Crystal; Case; Method; Remark; Reaction energy at infinite separation of the adsorbed species [eV]
dissociation of adsorbed CH2C(O)CHC(CH)O into adsorbed CH2C(O)CHC(C)O and H on Mo(111); -; RPBE//rev-vdW-DF2; not checked against measurements; -0.56
reaction of Ru(acac)2* with H* to form Ru(acac)* and Hacac* on the Ru(10-15) surface; Hacac: acetylacetone (enol), acac: acetylacetonate; rev-vdW-DF2; this method puts whole depositions too far uphill; 0.06